{"compound": "Ni in place of one Si atom in the top plane of the Ru/Si-terminated CsCl-type RuSi(110) surface", "method": "rev-vdW-DF2", "Ni z-coordinate relative to the top atoms of the clean slab (positive towards vacuum) [Å]": 0.02, "off-centre displacement of the nickel atom [Å]": 0.02, "shortest Ni–Ru distance [Å]": 2.61, "shortest Ni–Si distance [Å]": 2.69, "Bader net atomic charge Q(Ni) [e]": 0.04, "largest atomic displacement in the host lattice [Å]": 0.24}
{"compound": "hydroxylated (-111) face of monoclinic-phase HfO2 bearing 2.3 terminal and 2.3 bridging OH groups per square nanometer", "system": "C atom (in C2H5S; bonded to 2 H, C and S) of the adsorbed product of the step OH* + EtSH → SEt* + H2O, θ = 0.76 nm⁻²", "method": "HSE06 ΔSCF on r2SCAN+rVV10 geometries", "remark": "not checked against measurements; the product may have lower forms", "core-level C 1s binding-energy shift (relative to C bonded to 2 H, C and S in gaseous EtSH) [eV]": -1.81}
{"compound": "vitreous GeS2", "system": "reaction Ge-S + HF → Ge-F + H-S of one molecule with one Ge-S bond, one bond chosen as representative, 2.26 Å long, coordination 4 S at the attacked Ge and 2 Ge at the leaving S, angle at that S 82°", "method": "r2SCAN on r2SCAN+rVV10 geometries", "remark": "not checked against measurements; a learned potential made the glass", "reactant complex energy with respect to the isolated molecule and the empty glass [eV]": 0.15}
{"compound": "GaN (wurtzite), Lu content 33.3% of cation sites", "system": "single-domain (0001) epitaxial film, -3% biaxial strain, alloy modeled by one Ga32Lu16N48 SQS", "method": "r2SCAN+rVV10", "remark": "this method missed its lab check", "clamped-film piezoelectric coefficient d33,f along the film normal [pm/V]": 3.11}
{"compound": "bare Cu(111) surface", "system": "reaction SiMe3(NEt2) → SiMe3* + NEt2* (SiMe3(NEt2) = (diethylamino)trimethylsilane), in-plane cell area 0.88 nm², pressure of the gas 10 Pa", "method": "transition-state theory on r2SCAN+rVV10", "remark": "this method missed its lab check on sticking probabilities; crowded by its periodic images; with estimated vibrations", "log10 A (s⁻¹), reaction from the adsorbed state, 250 °C": 12.7, "decadic logarithm of the rate coefficient in s⁻¹ for reaction out of the adsorbed state at 250 °C": -5.0}
{"compound": "the (212) twin boundary in rutile SnO2", "method": "HSE06", "remark": "from thin grains and few k-points, so it can be tenths of an eV off; the two grains' band edges are offset, which narrows the gap", "theoretical Eg [eV]": 2.77, "highest occupied level relative to the bulk valence band maximum [eV]": -0.05, "energy of the lowest empty state relative to the bulk conduction-band edge [eV]": -0.03}
{"compound": "hexagonal SiC (4H, P6₃mc) with 1.3×10²¹ P atoms/cm³ occupying 2.78% of the Si positions", "system": "neutral dopants periodically arranged on quasi-cubic sites (4 C neighbors, symmetry 3m), undoped lattice constants from r2SCAN, SOC omitted", "method": "LAK on r2SCAN geometries", "remark": "the same calculation in HSE06 missed its lab check; another form is close in energy, and other methods may prefer it", "m*_opt (electrons) [m₀]": 0.463, "ħω_p [eV]": 2.00}
{"compound": "bare W(110) surface", "system": "reaction HfCp(NMe2)3 → Hf(C5H5)(NMe2)2* + NMe2* (HfCp(NMe2)3 = (cyclopentadienyl)tris(dimethylamido)hafnium) at a full inhibitor layer of 1-hexyne (bound by BuCCH → C6H9* + ½ H2; 5.4 per nm²), less one molecule per cell,, 1.48 nm² of surface per supercell", "method": "optB88-vdW//r2SCAN+rVV10", "remark": "not checked against measurements; from a constrained structure, not a true saddle", "saddle-point energy relative to the isolated reactants [eV]": 5.31, "energy barrier with respect to the adsorbed state [eV]": 6.13, "shift of the transition-state energy by the inhibitor, inhibited less uninhibited surface, each at its best site [eV]": 7.54}
{"compound": "bare Ru(0001) versus methylated amorphous SiO2 (a model of SiOCH), with 2.8 Si-CH3 and 1.4 OH per nm²", "system": "initial uptake of tricarbonyl(2,3-dimethylbutadiene)ruthenium after the inhibitor aniline (100 Pa; a layer with a one-molecule gap in each cell wherever it stays), precursor partial pressure 10 Pa", "method": "transition-state theory on optB88-vdW//r2SCAN+rVV10 (no better than guessing on published processes)", "remark": "r2SCAN+rVV10 missed its lab check on sticking probabilities; first steps on ideal surfaces, not a film's selectivity; one patch of a glass that a learned potential made; the slab may have a lower form; this approach missed its lab check on selectivity; uptake on Ru(0001) may be too high; uptake on SiOCH is rough", "log10 of the ratio of the uptake rate on Ru(0001) to that on SiOCH at 150 °C": 10.5}
{"compound": "loss of one H atom from adsorbed CH3C(CH)O to the surface, forming CH2C(CH)O* and H*, on Si-terminated NiSi2(111)", "method": "rev-vdW-DF2", "breaking C-H bond distance at the TS [Å]": 1.62, "rigid-slab imaginary frequency at the first-order saddle point, given as a positive number [1/cm]": 923, "net Bader charge of the adsorbate at the transition state [e]": -1.84, "zero-point vibrational energy correction to the forward reaction barrier [eV]": -0.15}
{"compound": "amorphous-phase InGaZnO4", "system": "Zn atom (bonded to 5 O; 3.42 Å from the defect) at interstitial H (charge -1; as H on metal; nearest metals Zn at 1.7 Å, Zn at 1.7 Å, Ga at 2.8 Å, Zn at 3.4 Å and Ga at 3.5 Å)", "method": "LAK on r2SCAN geometries", "remark": "such values missed their lab check; a learned potential made the glass; usually not the lowest form at this charge; includes a lasting rearrangement of the glass", "⁶⁷Zn quadrupole coupling constant (C_Q) [MHz]": -25.1}
{"compound": "CH2C(C)CH2* → CH2CCH2* + C* on Al-terminated θ-CuAl2(001)", "method": "harmonic transition-state theory on optB88-vdW//rev-vdW-DF2", "remark": "the same calculation in rev-vdW-DF2 missed its lab check on barriers; the saddle has no imaginary mode on a rigid slab; a much lower path may exist", "log₁₀(k_−1/s⁻¹), reverse step, per site with θ = 1 for each reacting adsorbate, T = 300 °C": 1.4}
{"compound": "sinoite (Si2N2O)", "system": "V_O center, charge +1, spin 1/2, about Cs symmetry, nucleus: N with 3 Si at 1.69 to 1.75 Å, 1.69 Å from the atom with the most spin, mean of 2 alike, the higher in isotropic coupling's size of 2 such", "method": "r2SCAN on HSE06 geometries", "remark": "this charge is never the stable one; in a test radical the isotropic part was over 25% off the all-electron value", "isotropic ¹⁴N hfcc [MHz]": 14.7, "b(¹⁴N) in A∥ = a + 2b [MHz]": 3.00}
{"compound": "bare NiAl (110) substrate", "system": "C atom (in C2H5; bonded to 2 H and C, and to Al and 2 Ni of the surface) of reacted GaEt3 (split into C4H10Ga (on Al and Ni) and C2H5 (on Al and Ni)), θ = 1.08 nm⁻²", "method": "r2SCAN on r2SCAN+rVV10 geometries", "remark": "other products may be lower", "net Bader charge of the carbon atom in the ground state [e]": -0.67, "Bader charge on C in the core-hole state, including the charge of the hole [e]": -1.27, "adsorbate's uptake of Bader electrons in response to core ionisation (overstates the charge transfer)": 0.55}
{"compound": "regular Si-Si bond with added H near the interface of SiO2 on Si(001)", "system": "distance from interface 2 into the amorphous SiO2: 0.2 Å", "method": "HISS", "remark": "one site in one model; shallow levels aren't counted; the passivant doesn't stay bonded at the defect; the defect moves or rebonds away from this site", "most stable defect charge state with the Fermi energy at the top of the silicon valence band [e]": 1, "equilibrium charge state at EF = EC in Si [e]": -1}
{"compound": "the reaction SiCl2OC(CH3)(CHC(CH3)(O))* → acac* + SiCl2* on Ni/Si-terminated NiSi(010) (axes b < a < c)", "system": "acac: acetylacetonate", "method": "r2SCAN+rVV10//rev-vdW-DF2", "remark": "the same calculation in rev-vdW-DF2 missed its lab check; the barrier may be too low, as DFT didn't follow the whole path", "forward barrier Ea,fwd, referenced to the adsorbed reactant [eV]": 0.37}